According to rigid-ion Morse (force field), ordered Zr0.5Ti0.5O2 in Cmmm, #65 (+1% (001) biaxial strain, out-of-plane dimension fixed) has an energy difference ΔE with respect to the unstrained lattice of 3.998 meV/atom and a mean biaxial stress (tension positive) of 5.374 GPa.